When MnSi3V12 (Pmmm, #47) is calculated with r2SCAN, the field gradient Vzz (Mn) is -0.33 ×10²¹ V/m², the field gradient's asymmetry (Mn) is 0.43, the quadrupole coupling size (Mn) is 2.65 MHz and the highest NQR line (Mn) is 0.768 MHz.